First-principles data

CoSi2 (Fm-3m), neutral Si vacancy
functional: optB86b-vdW on r2SCAN geometries
remark: not checked against measurements
formation energy referenced to bulk Si: 2.21 eV

gaseous Nb(NtBu)H3⁻, doublet, anion of: (tert-butylimido)trihydridoniobium
functional: ωB97X-D3(BJ)
largest angle subtended at Nb by H and N: 116 deg